First-principles data

Task: estimate the HISS result for a Si vacancy near the nitrided SiO2/4H-SiC interfaces on both polar faces (3.2 Å into the 4H-SiC from interface 1, the Si face, (0001), of 4H-SiC against nitrided SiO2, at a site bonded to 4 C, Fermi level at the VBM of 4H-SiC, against Si) (remark: one site in one model; the defect moves or rebonds away from this site; a broken-symmetry spin state; not checked against measurements).
Answer: formation energy (q = 0) 7.30 eV

Task: estimate the r2SCAN+rVV10//rev-vdW-DF2 result for CH3CHOH on CO-precovered Ru(0001) (9.8 CO/nm²) (A = 1.02 nm²) (remark: the same calculation in rev-vdW-DF2 missed its lab check on clean surfaces; includes a transfer of charge that depends on the cell, and is probably overstated).
Answer: reaction energy to form it from the gases CH4, H2O and H2 1.51 eV

Q: What does optB88-vdW//rev-vdW-DF2 give for OH adsorbed on Si-terminated NiSi2(111) precovered with 10.4 O per nm² (1.15 nm² cell) (remark: the same calculation in rev-vdW-DF2 missed its lab check on clean surfaces; the surface itself rearranges; the layer rearranges into a lower form than its reference; may include a further rebuilding of the surface)?
A: The E_form using H2O gas and H2 gas as references is -1.36 eV and the weakening of adsorption relative to the clean surface (positive if weaker) is -0.16 eV.

Task: estimate the r2SCAN result for H interstitial close to the Ge(001)/Al2O3 interface (0.2 Å into the Ge from interface 1, the upper (001) face of Ge against Al2O3, bonded to 1 O at charge +1, bonded to 1 Ge at charge -1, Fermi level at the VBM of Ge, against H2 molecules) (remark: one site in one model; not converged with the cell's size; not checked against measurements).
Answer: formation energy (q = 0) 0.73 eV

Q: What does DD-PBE0 give for O interstitial in amorphous Ga-Zn-O (Ga:Zn = 2:1) (at a site where it rests at charge 0 as a peroxide ion, with O bonded to Ga at 1.96 Å, Zn at 2.02 Å, and O bonded to Zn at 1.98 Å, Ga at 1.98 Å, Fermi level at the conduction band minimum, against ½O2) (remark: a learned potential made the glass; not checked against measurements, and a related check on crystals missed; one site in one model; includes a lasting rearrangement of the glass)?
A: The defect formation energy, q = -2 is -3.30 eV.

Q: What does HSE06 give for an interstitial H atom near the interface of In0.5Ga0.5As strained in-plane to InP(001) (8.9 Å into the In0.5Ga0.5As from interface 1, bonded to 1 As at charge +1, bonded to 1 Ga at charge -1, Fermi level at the VBM of In0.5Ga0.5As, against H2 molecules) (remark: one site in one model; not checked against measurements)?
A: The formation energy (q = +1) is 0.61 eV, the formation energy (q = 0) is 1.70 eV and the formation energy (q = -1) is 2.12 eV.

Task: estimate the r2SCAN result for interstitial-type H defect near the interface of an orthorhombic HfO2(100) layer on non-crystalline SiO2 (1.5 Å into the amorphous SiO2 from interface 2, bonded to 1 O at charge +1, bonded to 1 Hf + 1 Si at charge -1, Fermi level at the VBM of orthorhombic HfO2, against H2 molecules) (remark: one site in one model; the H stays a proton, with its electrons on the stack's own atoms; not checked against measurements).
Answer: formation energy (q = 0) 1.89 eV

Q: What does r2SCAN give for O_i in a-In-Ga-Zn-O (In:Ga:Zn = 1:2:1) (at a site where it rests at charge 0 as a peroxide ion, with O bonded to Ga at 1.91 Å, Zn at 1.94 Å, and O bonded to Ga at 1.87 Å, Fermi level at the conduction band minimum, against ½O2) (remark: a learned potential made the glass; not checked against measurements, and a related check on crystals missed; one site in one model; includes a lasting rearrangement of the glass)?
A: The defect formation energy, q = -2 is -1.16 eV.